Compound; System; Functional; Remark; Result
rock salt-type AlN:B,La (8.33% B, 8.33% La, relative to all cations); zero stress, one Al40B4La4N48 special quasirandom structure (SQS); r2SCAN+rVV10; not checked against measurements; a-axis length 4.216 Å
Li-Zr co-doped h-BN-like GaN (12.5% Li, 25% Zr of cation sites), constrained to be planar; zero stress, one Ga30Zr12Li6N48 special quasirandom structure (SQS); DFT-r2SCAN; not checked against measurements; "a-axis length 3.456 Å; c-axis length 4.636 Å"
zb-Al0.67Sc0.33N with 2.08% As on the anion sublattice; zero stress, one Al32Sc16N47As special quasirandom structure (SQS); DFT (LDA); not checked against measurements; a-axis length 4.519 Å
rock salt-type AlN:Ga,La (8.33% Ga, 8.33% La, relative to all cations); zero stress, one Al40Ga4La4N48 special quasirandom structure (SQS); DFT-r2SCAN; not checked against measurements; a-axis length 4.220 Å
Mg-doped wurtzite ZnS with Mg on 4.17% of cation sites; zero stress, one Zn46Mg2S48 special quasirandom structure (SQS); DFT-r2SCAN; not checked against measurements; "a-axis length 3.816 Å; c-axis length 6.259 Å"
(La, Na) co-doped SrZrO3 perovskite (1 La and 1 Na on Sr sites per 8 f.u.); cell relaxed to zero stress, most favorable configuration found, in space group Pm, pseudocubic coordinate system with a ≤ b ≤ c; r2SCAN+rVV10; not checked against measurements; "unit-cell dimension a 4.089 Å; lattice parameter b 4.089 Å; cell length c 4.093 Å; volume per f.u. 68.43 Å^3; mean interoctahedral B–X–B bond angle 154.3 degrees; largest absolute difference between a cell angle and 90° 0.6 degrees"
polar orthorhombic (Pca21) HfO2 with Ca on 6.25% of the cation sites and Nb on 12.5% of the cation sites; stress-free, one quasi-random Hf26Nb4Ca2O64 cell; DFT-PBEsol; not checked against measurements; "a-axis length 5.230 Å; lattice constant b 5.014 Å; c-axis length 5.060 Å"
wurtzite AlN alloyed with In and La at 16.7% and 16.7% of the cation sites, respectively; zero stress, one Al32In8La8N48 special quasirandom structure (SQS); DFT-PBEsol; not checked against measurements; "a-axis length 3.314 Å; c-axis length 5.301 Å"
rocksalt (RS) Al0.67Sc0.33N supercell with substitutional doping of 2.08 Hf per 100 cations and 2.08 C per 100 anions; zero stress, one Al31Sc16HfCN47 special quasirandom structure (SQS); DFT (LDA); not checked against measurements; a-axis length 4.193 Å
(Er, H) co-doped anatase TiO2 (1 Er_Ti + 1 H_i in 16 f.u.); most stable configuration found, fully relaxed, Pm symmetry, ideal anatase axes, a ≤ b; r2SCAN+rVV10; not checked against measurements; "unit-cell dimension a 3.796 Å; lattice parameter b 3.797 Å; cell length c 9.695 Å; volume per f.u. 34.93 Å^3; largest absolute difference between a cell angle and 90° 0.3 degrees"
zinc blende Zn0.67Mg0.33O with In on 8.33% of the cation sites and compensating vacancies on 4.17% of the cation sites; stress-free, one quasi-random Zn26Mg16In4O48 cell; DFT-PBEsol; not checked against measurements; a-axis length 4.596 Å
perovskite BaTiO3:In,F (1 In_Ti + 1 F_O per 8 f.u.); lowest-energy configuration found, zero stress, space group P1, pseudocubic axes with a ≤ b ≤ c; r2SCAN+rVV10; not checked against measurements; "unit-cell dimension a 4.020 Å; lattice parameter b 4.041 Å; cell length c 4.055 Å; volume per f.u. 65.88 Å^3; mean interoctahedral B–X–B bond angle 172.6 degrees; largest absolute difference between a cell angle and 90° 0.2 degrees"